{"compound": "chalcopyrite CdSnSb2", "method": "PET-OMAD-S (machine-learned potential)", "elastic stiffness c44 [GPa]": 27.68, "Poisson's ratio (Voigt–Reuss–Hill average)": 0.296, "speed of sound (longitudinal, polycrystalline) [km/s]": 3.563, "speed of sound (shear waves, polycrystal) [km/s]": 1.919, "elastic Debye temperature θD [K]": 196.4}
{"compound": "cubic KPF6", "space_group": "Fm-3m", "method": "HSE06+BSE", "EB of the lowest-lying direct exciton [eV]": 3.635, "lowest bright exciton energy [eV]": 7.242, "refractive index n at 589 nm with electron-hole interaction": 1.299}
{"compound": "rhombohedral CdLuAsS", "space_group": "R3m", "method": "HSE06 hybrid DFT", "lowest Γ-point phonon frequency excluding acoustic modes (imaginary reported as negative) [cm-1]": 34.32}
{"compound": "hexagonal SrPdIn", "space_group": "P-6m2", "method": "DFT (PBEsol)", "enthalpy of formation [eV atom⁻¹]": -0.54}
{"compound": "zinc-blende MgTe", "system": "uniaxial [110] strain of +1%", "method": "r2SCAN meta-GGA", "density [g/cm³]": 3.730, "nearest-neighbor distance averaged over all atoms [Å]": 2.798, "minimum first-shell coordination distance d_min of Te [Å]": 2.798, "largest Te–ligand distance in the first coordination shell [Å]": 2.803, "average transverse strain [%]": -0.333, "measured": "unstrained MgTe (wurtzite, P63mc): density 3.85 g/cm³"}
{"compound": "orthorhombic TiRhPdCu", "space_group": "Pmmm", "method": "r2SCAN meta-GGA", "V/N [A^3/atom]": 13.7}
{"compound": "PtCuAl2", "space_group": "I4/mmm", "method": "vdW-DF2", "computed energy gap [eV]": 0.00}
{"compound": "orthorhombic Ba2IrCu", "space_group": "Amm2", "method": "DFT-LDA", "computed energy gap [eV]": 0.00}
{"compound": "tetragonal Na2MgSiSe4", "space_group": "I-42m", "method": "DFT (PBEsol)", "CBM effective mass [m₀]": 0.19}
{"compound": "GdSnN", "space_group": "P4/nmm", "method": "r2SCAN meta-GGA", "lowest Γ-point phonon frequency excluding acoustic modes (imaginary reported as negative) [cm-1]": 27.33}
{"compound": "rhombohedral Mg3Ga2O6", "space_group": "R3m", "system": "-2.4% biaxial (0001) strain at constant perpendicular cell length", "method": "DFT-LDA", "computed energy gap [eV]": 3.01}
{"compound": "hexagonal Pt3Sb", "space_group": "P63/mmc", "method": "r2SCAN+D3(BJ)+SOC", "V/N [A^3/atom]": 16.5}
{"compound": "tetragonal Cs2SrCaI2Br4", "space_group": "I4/mmm", "method": "M06-SX", "V/N [A^3/atom]": 43.3}
{"compound": "trigonal GaB2NP2", "space_group": "P3m1", "method": "TASK", "CBM effective mass [m₀]": 0.23}
{"compound": "orthorhombic Zr3SiSe", "space_group": "Cmcm", "method": "MACE-MPA-0 (machine-learned potential)", "bulk modulus B0 [GPa]": 112}
{"compound": "orthorhombic HfZrB2", "space_group": "Amm2", "method": "r2SCAN meta-GGA", "density [g/cm³]": 9.135, "nearest-neighbor distance averaged over all atoms [Å]": 2.217, "average distance from Hf to its 7 nearest neighbors [Å]": 2.566, "average distance from Zr to its 7 nearest neighbors [Å]": 2.577}